Simulation summary

the reactant complex of the gas-phase oxygen transfer Ir(acac) + N2O → IrO(acac) + N2, singlet; acac: acetylacetonate
functional: ωB97X-D3(BJ)
N-O internuclear distance for the bond broken in going from reactants to products: 1.19 Å
MBO(N–O) for the bond broken during the reaction: 1.79
Ir-O bond distance (bond that forms during the reaction): 4.24 Å
Mayer bond order of the new Ir–O bond made by the reaction: 0.07

transition state of the gas-phase oxygen transfer Ru(PhEt) + N2O → RuO(PhEt) + N2, triplet path, step 1 of 2; PhEt: ethylbenzene
functional: ωB97X-D3(BJ)
N-O internuclear distance for the bond broken in going from reactants to products: 1.24 Å
MBO(N–O) for the bond broken during the reaction: 1.51
Ru-O bond distance (bond that forms during the reaction): 3.21 Å
Mayer bond order of the new Ru–O bond made by the reaction: 0.09

the transition state of the gas-phase oxygen transfer PtCl2(CO) + N2O → PtOCl2(CO) + N2, triplet path, step 2 of 2
functional: ωB97X-D3(BJ)
N-O internuclear distance for the bond broken in going from reactants to products: 1.45 Å
MBO(N–O) for the bond broken during the reaction: 0.85
Pt-O bond distance (bond that forms during the reaction): 1.97 Å
Mayer bond order of the new Pt–O bond made by the reaction: 0.68